O vacancy near the a-Al2O3/c-In2O3(001) (bixbyite) interface, 0.0 Å into the amorphous Al2O3 from interface 2, total charge +1, reaction: H in the O vacancy → the vacancy + H on a nearby anion
functional: r2SCAN + transition-state theory with a kT/h prefactor
remark: one path at one site in one model; not checked against measurements
log₁₀ of the forward reaction rate (s⁻¹) including zero-point energy at 125 °C: -10.3
log₁₀ of the forward reaction rate (s⁻¹) including zero-point energy at 400 °C: -0.6

O vacancy close to the GaN(0001)/Al2O3 interface, 1.1 Å into the amorphous Al2O3 from interface 1, the Ga face, (0001), of GaN against Al2O3, total charge +1, reaction: H in the O vacancy → the vacancy + H on a nearby anion
functional: r2SCAN + transition-state theory with a kT/h prefactor
remark: one path at one site in one model; not checked against measurements
log₁₀ of the forward reaction rate (s⁻¹) including zero-point energy at 125 °C: -10.4
log₁₀ of the forward reaction rate (s⁻¹) including zero-point energy at 400 °C: -0.6
log10(k_reverse [s⁻¹]) at 125 °C, incl. ZPE: 7.5
log10(k_reverse [s⁻¹]) at 400 °C, incl. ZPE: 9.9

Si dangling bond (Ge, O, Si back bonds) near the interface in HfO2/SiO2/Si0.5Ge0.5(001) strained to match Si, 0.7 Å into the Si0.5Ge0.5 from interface 1, the upper (001) face of Si0.5Ge0.5 against SiO2, total charge 0, reaction: Si• + H2O → Si-OH + H
functional: r2SCAN + transition-state theory with a kT/h prefactor
remark: one path at one site in one model; the released atom ends up bonded, not free; not checked against measurements
log₁₀ of the forward reaction rate (s⁻¹) including zero-point energy at 125 °C: -11.7
log₁₀ of the forward reaction rate (s⁻¹) including zero-point energy at 400 °C: -1.4

SiO2 on Si0.75Ge0.25(001) strained to Si, Si dangling bond (backed by two Si and one Ge, a centre of the Pb family) near the interface, 0.9 Å into the Si0.75Ge0.25 from interface 1, total charge 0, reaction: Si-H → bare Si + H on a nearby anion
functional: RPBE + transition-state theory with a kT/h prefactor
remark: one path at one site in one model; the same calculation in HSE06 missed its lab check
log₁₀ of the forward reaction rate (s⁻¹) including zero-point energy at 125 °C: -8.6
log₁₀ of the forward reaction rate (s⁻¹) including zero-point energy at 400 °C: 0.4

a Ga dangling bond (backed by two As and one O) near the interface of Al2O3 on Ga-terminated GaAs(001), 0.5 Å into the GaAs from interface 2, the lower cation-terminated (001) face of GaAs against Al2O3, total charge 0, reaction: Ga-H → bare Ga + H in a nearby bond
functional: HSE06 + transition-state theory with a kT/h prefactor
remark: one path at one site in one model; not checked against measurements
log₁₀ of the forward reaction rate (s⁻¹) including zero-point energy at 125 °C: -18.6
log₁₀ of the forward reaction rate (s⁻¹) including zero-point energy at 400 °C: -5.5
log10(k_reverse [s⁻¹]) at 125 °C, incl. ZPE: 10.6
log10(k_reverse [s⁻¹]) at 400 °C, incl. ZPE: 11.8

C dangling bond (backed by three Si, a C adatom over a second-layer C) near the interface of nitrided SiO2 on the polar faces of 4H-SiC, 0.5 Å into the amorphous SiO2 from interface 1, the Si face, (0001), of 4H-SiC against nitrided SiO2, total charge 0, reaction: C• + H2 → C-H + H
functional: HSE06 + transition-state theory with a kT/h prefactor
remark: one path at one site in one model; this method missed its lab check
log₁₀ of the forward reaction rate (s⁻¹) including zero-point energy at 125 °C: 9.7
log₁₀ of the forward reaction rate (s⁻¹) including zero-point energy at 400 °C: 11.2
log10(k_reverse [s⁻¹]) at 125 °C, incl. ZPE: 8.3
log10(k_reverse [s⁻¹]) at 400 °C, incl. ZPE: 10.4

oxygen vacancy near the GeO2/Ge(001) interface, 0.6 Å into the amorphous GeO2 from interface 1, total charge +1, reaction: among the atoms of Ge-H-Ge, a step that breaks Ge-H and forms Ge-Ge and O-H
functional: HSE06 + transition-state theory with a kT/h prefactor
remark: one path at one site in one model; a more direct path may be much lower; an end point may not be fully relaxed; may include a change elsewhere in the stack; more than one step, with one saddle converged; not checked against measurements
log₁₀ of the forward reaction rate (s⁻¹) including zero-point energy at 125 °C: -3.4
log₁₀ of the forward reaction rate (s⁻¹) including zero-point energy at 400 °C: 3.5

V_O near the orthorhombic Hf0.5Zr0.5O2(100)/amorphous SiO2 interface, 0.3 Å into the orthorhombic Hf0.5Zr0.5O2 from interface 1, total charge 0, reaction: the O vacancy + H2 → 2 H on its cations
functional: RPBE + transition-state theory with a kT/h prefactor
remark: one path at one site in one model; the bonds that change differ from those named; the reactants have a lower arrangement; not checked against measurements
log₁₀ of the forward reaction rate (s⁻¹) including zero-point energy at 125 °C: 0.4
log₁₀ of the forward reaction rate (s⁻¹) including zero-point energy at 400 °C: 5.7